DFT results

With DFT-r2SCAN, we obtain for Mg₆Pd₂Au (P4₂/mnm) a single-crystal elastic constant C11 of 119 GPa, a single-crystal elastic constant C12 of 37.3 GPa, a single-crystal elastic constant C13 of 51.2 GPa, a single-crystal elastic constant C33 of 103 GPa, a single-crystal elastic constant C44 of 40.7 GPa and a single-crystal elastic constant C66 of 15.2 GPa.

Calculations on Nb₁₄WPd (Cmmm) with DFT-r2SCAN yield a single-crystal elastic constant C11 of 275 GPa, a single-crystal elastic constant C12 of 134 GPa, a single-crystal elastic constant C13 of 149 GPa, a single-crystal elastic constant C22 of 243 GPa, a single-crystal elastic constant C23 of 170 GPa and a single-crystal elastic constant C33 of 248 GPa.

Calculations on Fe₂Ti₃V(PO₄)₆ (P1) with r2SCAN+U yield a single-crystal elastic constant C24 of -6.7 GPa, a single-crystal elastic constant C25 of 1.4 GPa, a single-crystal elastic constant C26 of -26.0 GPa, a single-crystal elastic constant C34 of -7.8 GPa, a single-crystal elastic constant C35 of -14.2 GPa and a single-crystal elastic constant C36 of -4.7 GPa.

With DFT-r2SCAN, we obtain for La₄Co₂Zn₃ (P2/m) a single-crystal elastic constant C46 of -5.7 GPa.

Calculations on C₁₆H₁₀AgClN₄O₆ (P1̄) with r2SCAN+rVV10 yield a single-crystal elastic constant C24 of -1.1 GPa, a single-crystal elastic constant C25 of 1.8 GPa, a single-crystal elastic constant C26 of -9.6 GPa, a single-crystal elastic constant C34 of -1.8 GPa, a single-crystal elastic constant C35 of 9.8 GPa and a single-crystal elastic constant C36 of -10.4 GPa.

Calculations on Fe7Sb10O18Br8 (P-1) with r2SCAN+U+rVV10 yield a single-crystal elastic constant C11 of 47.1 GPa, a single-crystal elastic constant C12 of 27.3 GPa, a single-crystal elastic constant C13 of 30.0 GPa, a single-crystal elastic constant C22 of 56.7 GPa, a single-crystal elastic constant C23 of 22.1 GPa and a single-crystal elastic constant C33 of 60.2 GPa.

With r2SCAN+rVV10, we obtain for Cs₃Re₂OCl₁₀ (I4/mmm) a single-crystal elastic constant C11 of 24.3 GPa, a single-crystal elastic constant C12 of 14.4 GPa, a single-crystal elastic constant C13 of 14.7 GPa, a single-crystal elastic constant C33 of 27.5 GPa, a single-crystal elastic constant C44 of 12.3 GPa and a single-crystal elastic constant C66 of 11.3 GPa.

With DFT-r2SCAN, we obtain for Hf4InAsN2 (P-6m2) a single-crystal elastic constant C11 of 285 GPa, a single-crystal elastic constant C12 of 89.0 GPa, a single-crystal elastic constant C13 of 115 GPa, a single-crystal elastic constant C33 of 291 GPa and a single-crystal elastic constant C44 of 119 GPa.

Calculations on Sc₆P₂N (P2₁/c) with DFT-r2SCAN yield a single-crystal elastic constant C11 of 150 GPa, a single-crystal elastic constant C12 of 64.2 GPa, a single-crystal elastic constant C13 of 42.4 GPa, a single-crystal elastic constant C22 of 182 GPa, a single-crystal elastic constant C23 of 74.4 GPa and a single-crystal elastic constant C33 of 160 GPa.

Calculations on Y₂IrAuC (P4/mmm) with DFT-r2SCAN yield a single-crystal elastic constant C11 of 217 GPa, a single-crystal elastic constant C12 of 50.7 GPa, a single-crystal elastic constant C13 of 63.3 GPa, a single-crystal elastic constant C33 of 467 GPa, a single-crystal elastic constant C44 of 37.9 GPa and a single-crystal elastic constant C66 of 44.3 GPa.

Calculations on double perovskite NaLa₂TaO₆ with DFT-r2SCAN yield a single-crystal elastic constant C11 of 204 GPa, a single-crystal elastic constant C12 of 85.3 GPa, a single-crystal elastic constant C13 of 68.7 GPa, a single-crystal elastic constant C22 of 175 GPa, a single-crystal elastic constant C23 of 74.4 GPa and a single-crystal elastic constant C33 of 154 GPa.

Calculations on La7Fe4C9 (C2/m) with DFT-r2SCAN yield a single-crystal elastic constant C46 of -4.5 GPa.

Calculations on C₁₆H₁₇NO₂S (P2₁) with r2SCAN+rVV10 yield a single-crystal elastic constant C44 of 4.6 GPa, a single-crystal elastic constant C55 of 4.1 GPa, a single-crystal elastic constant C66 of 4.3 GPa, a single-crystal elastic constant C15 of -0.8 GPa, a single-crystal elastic constant C25 of -0.1 GPa and a single-crystal elastic constant C35 of 2.4 GPa.

With DFT-r2SCAN, we obtain for Ca2Cu3Si (P63/mmc) a single-crystal elastic constant C11 of 134 GPa, a single-crystal elastic constant C12 of 51.7 GPa, a single-crystal elastic constant C13 of 38.4 GPa, a single-crystal elastic constant C33 of 168 GPa and a single-crystal elastic constant C44 of 37.8 GPa.

Calculations on La₂MgCoSn (P4/mmm) with DFT-r2SCAN yield a single-crystal elastic constant C11 of 104 GPa, a single-crystal elastic constant C12 of 33.3 GPa, a single-crystal elastic constant C13 of 26.9 GPa, a single-crystal elastic constant C33 of 119 GPa, a single-crystal elastic constant C44 of 33.6 GPa and a single-crystal elastic constant C66 of 17.4 GPa.

Calculations on Hf₈RuTe₆ (Pmmn) with DFT-r2SCAN yield a single-crystal elastic constant C11 of 114 GPa, a single-crystal elastic constant C12 of 51.7 GPa, a single-crystal elastic constant C13 of 24.1 GPa, a single-crystal elastic constant C22 of 136 GPa, a single-crystal elastic constant C23 of 37.8 GPa and a single-crystal elastic constant C33 of 116 GPa.

Calculations on Y₂Ti₃O₉ (Pnma) with DFT-r2SCAN yield a single-crystal elastic constant C11 of 309 GPa, a single-crystal elastic constant C12 of 102 GPa, a single-crystal elastic constant C13 of 130 GPa, a single-crystal elastic constant C22 of 341 GPa, a single-crystal elastic constant C23 of 126 GPa and a single-crystal elastic constant C33 of 288 GPa.

With DFT-r2SCAN, we obtain for cesium permanganate (Pnma) a single-crystal elastic constant C11 of 29.7 GPa, a single-crystal elastic constant C12 of 13.3 GPa, a single-crystal elastic constant C13 of 11.9 GPa, a single-crystal elastic constant C22 of 24.0 GPa, a single-crystal elastic constant C23 of 7.6 GPa and a single-crystal elastic constant C33 of 30.3 GPa.

Calculations on SrEr₂Se₄ (Pnma) with r2SCAN+rVV10 yield a single-crystal elastic constant C44 of 39.0 GPa, a single-crystal elastic constant C55 of 24.3 GPa and a single-crystal elastic constant C66 of 29.1 GPa.

Calculations on rock salt holmium monotelluride with r2SCAN+rVV10 yield a single-crystal elastic constant C11 of 189 GPa, a single-crystal elastic constant C12 of 16.1 GPa and a single-crystal elastic constant C44 of 8.2 GPa.

With r2SCAN+U, we obtain for La₃VO₅(OH)₃ (P2₁/m) a single-crystal elastic constant C44 of 41.1 GPa, a single-crystal elastic constant C55 of 43.6 GPa, a single-crystal elastic constant C66 of 29.2 GPa, a single-crystal elastic constant C15 of -2.3 GPa, a single-crystal elastic constant C25 of -4.3 GPa and a single-crystal elastic constant C35 of -0.9 GPa.

Calculations on RhHf₃S₆ (R3̄) with DFT-r2SCAN yield a single-crystal elastic constant C15 of -7.7 GPa.

With r2SCAN+rVV10, we obtain for AuBi₃ (P2₁/m) a single-crystal elastic constant C46 of -2.7 GPa.

Calculations on C12H24CdCl6N4O2 (P-1) with r2SCAN+rVV10 yield a single-crystal elastic constant C11 of 21.7 GPa, a single-crystal elastic constant C12 of 16.9 GPa, a single-crystal elastic constant C13 of 13.1 GPa, a single-crystal elastic constant C22 of 33.2 GPa, a single-crystal elastic constant C23 of 23.0 GPa and a single-crystal elastic constant C33 of 41.0 GPa.